Computed values

monoclinic KPdO(PO4) in C2/m, monoclinic | r2SCAN+rVV10 | formation energy -1.65 eV per atom
Ti3O2F5 in Immm | DFT-r2SCAN | net spin moment 0.00 Bohr magnetons per atom
RbInS2 in I4/mcm | an optimally tuned hybrid (PBE-based, with a spin-orbit correction) | calculated lowest direct band gap minus fundamental band gap from the optimally tuned hybrid 0.00 eV
monoclinic Zn(OH)2·3H2O in C2, monoclinic | r2SCAN+rVV10 | formation energy -1.13 eV per atom
MgTiGa6 in Fm-3m | DFT-r2SCAN | atomic volume 16.3 Å³/atom
cubic YMnPd2 in Fm-3m, cubic | DFT-r2SCAN | net spin moment 1.14 Bohr magnetons per atom
Fe15Ni in R-3m | DFT-r2SCAN | calculated energy gap 0.00 eV
orthorhombic (AsBr2Cl2)(BrCl2) in Cmm2, orthorhombic | r2SCAN+D4 | density ρ 2.82 g/cm³
Lu3Ta2O9(OH) in P21/c | r2SCANh | density ρ 9.28 g/cm³ | decomposition energy ΔEd (compound minus competing phases) 23 meV per atom
tetragonal YNi12 in I4/mmm, tetragonal | DFT-r2SCAN | atomic volume 11.8 Å³/atom
ZrCo5 in F-43m | DFT-PBE | atomic volume 12.7 Å³/atom
tetragonal CsLi2Cl3 in P-4m2, tetragonal | DFT-r2SCAN | electronic part of the relative permittivity at the r²SCAN level 2.58
orthorhombic NaCu2O2 in Pnma, orthorhombic | DFT-r2SCAN | density ρ 5.12 g/cm³ | decomposition energy ΔEd (compound minus competing phases) -34 meV per atom | atomisation energy per atom 3.91 eV per atom
rhombohedral FeCl3 in R-3c, rhombohedral | r2SCAN+U+rVV10 | formation energy -0.99 eV per atom; vs experimental value: FeCl3 (trigonal, R-3): formation enthalpy -397 kJ/mol, or -1.03 eV/atom
rhombohedral ordered BSe0.2S0.8 in R-3m, rhombohedral | DFT-r2SCAN | net spin moment 0.00 Bohr magnetons per atom
triclinic LiClO3 in P1, triclinic | DFT-HSE06 | calculated energy gap 5.14 eV
Rb2Pt in Fm-3m | r2SCAN+rVV10 | density ρ 5.19 g/cm³ | decomposition energy ΔEd (compound minus competing phases) 157 meV per atom | atomisation energy per atom 2.55 eV per atom
BaThBr6 in C2/m | r2SCAN+rVV10 | net spin moment 0.00 Bohr magnetons per atom
monoclinic SbI3Cl6 in C2/m, monoclinic | HSEsol | calculated minimum vertical gap between the valence and conduction bands 2.34 eV | calculated band gap including spin-orbit coupling 2.18 eV | density ρ 2.88 g/cm³ | decomposition energy ΔEd (compound minus competing phases) 6 meV per atom
tetragonal K2V2As2O in I4/mmm, tetragonal | DFT-r2SCAN | density ρ 4.01 g/cm³ | atomisation energy per atom 3.92 eV per atom | DOS at EF 0.35 per eV per atom
orthorhombic RbNbTeO6 in Imma, orthorhombic | r2SCAN+rVV10 | atomic volume 15.0 Å³/atom
τ-boride Ni20Al3B6 | DFT-r2SCAN | density ρ 7.84 g/cm³ | decomposition energy ΔEd (compound minus competing phases) -18 meV per atom | atomisation energy per atom 5.26 eV per atom | DOS at EF 0.44 per eV per atom
BaZr2F10 in C2/m | PBE0 | formation energy -4.00 eV per atom
Ba2NiSbO6 in R-3m | r2SCAN+U | formation energy -2.23 eV per atom
rhombohedral Sc2W5Be4C9 in R-3m, rhombohedral | DFT-r2SCAN | atomic volume 9.6 Å³/atom
Co2Ga2O5 in C2/m | r2SCAN+U | formation energy -1.76 eV per atom
tetragonal NiCrIO6 in P42nm, tetragonal | r2SCAN+U | calculated minimum vertical gap between the valence and conduction bands 1.78 eV
CsTl4I5 in P4/m | DFT-HSE06 | calculated minimum vertical gap between the valence and conduction bands 3.19 eV
trigonal Na7Pd3Pb5 in P31m, trigonal | DFT-r2SCAN | density ρ 6.23 g/cm³ | atomisation energy per atom 2.50 eV per atom | DOS at EF 0.72 per eV per atom
orthorhombic MgMn2Pt4Sn in Cmmm, orthorhombic | DFT-PBE | largest local moment 3.77 μB | saturation magnetic polarisation Js 0.00 T | abs(P(EF)) 0.0 % | E(lowest non-FM order) − E(FM) -136 meV per magnetic atom
WF3 in Pm-3m | DFT-HSE06 | calculated minimum vertical gap between the valence and conduction bands 3.88 eV | density ρ 5.81 g/cm³
monoclinic Li2ZnAl2S5 in P21, monoclinic | r2SCANh | calculated energy gap 4.72 eV